Crystal  Symmetry  Case  Method  Average DOS within approximately ±0.2 eV of the Fermi level [states/eV per atom]
MoSi₂C₃  Imm2  (0 1 0) slab, 9.6 Å film  PBEsol  0.354